| formula | space group | system | theory | unit-cell parameter a [Å] | b-axis length [Å] | c lattice constant [Å] | theoretical density [g cm⁻³] | average nearest-neighbor distance [Å] | minimum first-shell coordination distance d_min of Cu [Å] |
|---|---|---|---|---|---|---|---|---|---|
| copper dioxide | Cmcm, orthorhombic | at 10 GPa | r²SCAN+D3(BJ) | 2.840 | 9.283 | 3.894 | 6.182 | 1.899 | 1.890 |